According to DFT-PBEsol, O5SiV2 in I41/amd has a calculated band gap of 0.0 eV.

According to DFT-HSE06, V2In3 in C2/m has a calculated band gap of 0.0 eV.